- Hf₂TiRu₃Al₆ (space group Imm2): HSE06 (remark: doubtful: it includes the strain energy of another functional's geometry) mixing energy relative to TiRuAl₂ and HfRuAl₂ in the F-43m structure -2.523 meV/atom